Simulation summary

formula  symmetry  case  functional  remark  highest-frequency Γ mode without LO–TO splitting [1/cm]
MgCdO2  I-42d  at 12 GPa  r²SCAN  without LO-TO splitting  637
VPd  Pmma  +1.5% uniaxial strain along [100]  r²SCAN  without LO-TO splitting  233